Simulation summary

- cubic AlAuGa (space group F-43m, No. 216): PBE average volume per atom 18.9 Å^3/atom
- hexagonal AsBr2KSr2 (space group P-6m2, No. 187): PBE+D2 orientationally averaged effective hole mass (harmonic average) 0.692 m_0